KPb<sub>7</sub>Ti<sub>15</sub>TcO<sub>40</sub> (Cm)
functional: r2SCANh
magnetic moment: 0.00 μB/atom

PbZnH<sub>6</sub>F<sub>12</sub> (R-3)
functional: r2SCAN+rVV10
magnetic moment: 0.00 μB/atom

Ca<sub>5</sub>Ir<sub>2</sub>ICl (Aea2)
functional: r2SCAN
magnetic moment: 0.00 μB/atom

Nd<sub>4</sub>Si<sub>2</sub>O<sub>7</sub>Te<sub>2</sub>S (I4<sub>1</sub>/amd)
functional: r2SCAN
remark: 4f moments left out
magnetic moment: 0.00 μB/atom

Zr<sub>2</sub>Be<sub>15</sub>Al<sub>2</sub> (R-3m)
functional: r2SCAN
magnetic moment: 0.00 μB/atom

LiTa<sub>2</sub>Ru<sub>3</sub> (P4/mmm)
functional: PBEsol
magnetic moment: 0.00 μB/atom

Y<sub>8</sub>Ir (P-3m1)
functional: r2SCAN
remark: the magnetic order is undecided
magnetic moment: 0.00 μB/atom

LaRhO<sub>3</sub> (Cmcm)
functional: HSE06
magnetic moment: 0.00 μB/atom